DFT results

rev-vdW-DF2 gives the band of the umbrella of CH3 bonded to N (2 modes per cell) at the reacting site after the step O-HfCl3* + Me2NNH2 → O-HfCl2(NHNMe2)* + HCl (earlier: HfCl4 binds at O-H and loses Cl as HCl) on hydroxylated α-cristobalite SiO<sub>2</sub>(101) (single silanols, 4.9 OH/nm²) (1.6 nm² cell) (remark: not checked against measurements; the product may have lower forms) an infrared intensity (per cell, field normal to the surface) of 1.7 km/mol.